When a (20-1) slab of technetium phosphide (Tc2P3) (space group C2/m) (outermost layer half a plane of TcP, subsurface P and, on the other side, outermost layer half a plane of TcP, subsurface TcP) is calculated with r2SCAN, the surface energy averaged over both terminations is 1.90 J m⁻² and the average tensile surface stress (τ_11 + τ_22)/2 is 0.3 N/m.
When a (001) slab of Cu2 O2 S2 Sr2 Zn1 (space group I4/mmm) (outermost layer half a plane of S, subsurface 2 Cu, from the bulk band edges) is calculated with r2SCAN, the EA is 4.85 eV.
When a random alloy of B0.625Ga0.375N (space group P63/mmc) is calculated with r²SCAN+rVV10 (remark: The cell didn't keep the structure that is given, since its atoms moved up to 1.1 Å from their sites, so its values are those of a distorted form), the energy of mixing is 215.5 meV per atom, the ΔH_mix/[x(1 − x)] is 1.839 eV per shared site, the volumetric mass density is 3.82 g/cm^3 and the (V − V_Vegard)/V_Vegard is 3.0 %.
We ran HSE06 on the (010) surface of Ca2MnTaO6 (space group P21/m) (ending in 2 O over MnTa, from the bulk band edges) and found that its EA is 3.70 eV.
When the (100) surface of Ba2CoSi2O7 (space group P-421m) (ending in O over Ba) is calculated with r²SCAN+U, the surface energy σ is 1.11 J m⁻².
When Zr migration by the vacancy mechanism in Zr5Al3 (space group I4/mcm) (path: the easiest) is calculated with r²SCAN on a learned potential's paths, the migration energy ΔE_m is 0.12 eV.
When the (001) surface of BaSrNb4O12 (space group P4/mmm) (ending in half a plane of BaO2 over Nb2O4) is calculated with r2SCAN, the energy of filled surface states above the top of the valence band is 0.21 eV and the mean of the two principal surface stresses (tension positive) is 1.5 N/m.
We ran HSE06 on the magnesium–hydrogen complex (Mg_Sc–H_i) in C-type scandium oxide and found that its metastable (2−/1−) level relative to the valence band maximum is 2.41 eV and its metastable (2−/1−) level's depth below the conduction band minimum is 3.29 eV.
When Cl on F's site in AlF3 (space group P4/nmm) (site 8j at 0.12 0.12 0.09) is calculated with HSE06, the (1+/2+) level relative to the valence band maximum is 0.36 eV, the (1+/2+) level's depth below the conduction band minimum is 9.66 eV, the (0/1+) level relative to the valence band maximum is 1.76 eV and the (0/1+) level's depth below the conduction band minimum is 8.27 eV.
We ran HSE06 on the (10-11) surface of Sr3MgPtO6 (space group R-3c) (ending in Sr over O, from the bulk band edges) and found that its IP is 4.76 eV.
We ran r2SCAN on the (11-2) surface of CaSi(PO4)2 (space group C2/m) (ending in O over O) and found that its calculated surface gap is 5.60 eV.
When indium on the sulfur site (In_S) in orthorhombic silver indium sulfide (position 4a, x/a = 0.09, y/b = 0.13, z/c = 0.38) is calculated with HSE06 (remark: further charges may be stable), the (1+/3+) level relative to the valence band maximum is 0.55 eV, the (1+/3+) level's depth below the conduction band minimum is 1.06 eV, the (0/1+) level relative to the valence band maximum is 1.48 eV and the (0/1+) level's depth below the conduction band minimum is 0.12 eV.
We ran r²SCAN+rVV10 with HSE06 band edges on Cd vacancy in Cd3BeSe4 (space group P-43m) (remark: further charges may be stable) and found that its FWHM at room temperature of the luminescence from electron capture by a centre of charge -1 is 0.36 eV.
We ran r²SCAN+rVV10 on a (110) slab of ordered Mg0.5Zn0.5Se (space group I-42d) (outermost layer MgZnSe2, subsurface MgZnSe2) and found that its out-of-plane displacement of outer selenium atoms (positive away from the slab centre) is 0.16 Å, its out-of-plane displacement of outer magnesium atoms (positive away from the slab centre) is -0.40 Å and its out-of-plane displacement of outer zinc atoms (positive away from the slab centre) is -0.48 Å.
When Mg on Ga's site in BaGaF5 (space group P212121) is calculated with r²SCAN with HSE06 band edges (remark: further charges may be stable), the zero-phonon line (ZPL) for electron capture at q = 0 is 5.44 eV, the d_FC (electron capture, initial charge state 0) is 2.68 eV, the avg. phonon energy (e⁻ capture at q = 0) is 50 meV, the S (Huang–Rhys, lower bound) for e⁻ capture at q = 0 is 53.9, the classical ΔE_b for nonradiative electron capture at charge 0 is 0.71 eV and the luminescence band maximum for radiative capture of an electron by the defect with charge 0 is 2.77 eV.
When a (101) slab of MgS2O7 (magnesium pyrosulfate) (space group P-1) (outermost layer 2 O, subsurface SO2, from the bulk band edges) is calculated with HSE06, the IP is 10.21 eV.
When magnesium incorporated on the indium sublattice (Mg_In) in Ag1 Cu1 Ga1 In1 Te4 (space group I-4) (growth conditions giving the lowest defect formation energy) is calculated with r²SCAN+rVV10 with HSE06 band edges, the defect formation energy with E_F halfway between the VBM and CBM is 0.07 eV.
When aluminum incorporated on the zirconium sublattice (Al_Zr) in o-zirconium(IV) nitride (4c site (0.07, 0.25, 0.12), in equilibrium with the host's decomposition products) is calculated with r²SCAN with HSE06 band edges, the E_f(q = +3, E_F = E_VBM) is 1.71 eV, the E_f(q = +2, E_F = E_VBM) is 2.33 eV, the E_f(q = +1, E_F = E_VBM) is 3.32 eV and the E_f(q = -1, E_F = E_VBM) is 3.17 eV.
We ran r²SCAN with HSE06 band edges on nitrogen incorporated on the oxygen sublattice (N_O) in rutile tin dioxide (remark: further charges may be stable) and found that its N_unpaired (q = 0) is 1 and its N_unpaired (q = -1) is 0.00.
When a (103) slab of strontium silver indium germanide (SrAg2InGe) (space group Imm2) (outermost layer In, subsurface Ge and, on the other side, outermost layer 2 Ag, subsurface Sr) is calculated with r2SCAN, the surface energy averaged over both terminations is 0.71 J m⁻² and the average tensile surface stress (τ_11 + τ_22)/2 is 0.1 N/m.
We ran r2SCAN on a random alloy of BaZr0.619Sn0.381O3 (space group Pm-3m) and found that its atomic volume is 14.6 Å³ per atom.
When a strontium-site vacancy (V_Sr) in ordered Sr0.25Ca0.75O (space group Pm-3m) is calculated with r²SCAN with HSE06 band edges (remark: further charges may be stable), the FWHM at room temperature of the luminescence from electron capture by a centre of charge -1 is 0.55 eV.
When interstitial hydrogen (H_i) in N2 O3 Zr3 (space group Cmcm) (growth conditions giving the lowest defect formation energy) is calculated with r²SCAN with HSE06 band edges (remark: further charges may be stable), the E_f(q = +1, E_F = E_VBM) is -1.38 eV and the E_f(q = -1, E_F = E_VBM) is 4.22 eV.
We ran r²SCAN with HSE06 band edges on NiAs-type BaO (space group P63/mmc) and found that its Fermi-level limit for hole doping measured upward from the top of the valence band is 0.21 eV and its n-type doping limit below the CBM is -0.38 eV.